{"formula": "PbB2HfS6", "sg": "R-3", "xc": "MS-B86bl", "direction-averaged hole mass mh (harmonic mean) [m_e]": 0.670}
{"formula": "spinel MgIn2Se4", "xc": "r²SCAN+D3(BJ)", "average high-frequency dielectric constant": 6.837, "polarization-averaged long-wavelength refractive index": 2.615, "ne − no": 0.000}
{"formula": "ScAgGa intermetallic", "sg": "Amm2", "xc": "r²SCAN", "lattice constant a [Å]": 3.195, "b-axis lattice constant [Å]": 4.468, "c [Å]": 7.733, "density [g cm⁻³]": 6.696, "average nearest-neighbor distance ⟨dNN⟩ [Å]": 2.728, "average distance between Ga and its 3 nearest neighbours [Å]": 2.579}
{"formula": "Y2Rh3Zn intermetallic", "sg": "R-3m", "xc": "r²SCAN+SOC", "average volume per atom [Å³ per atom]": 18}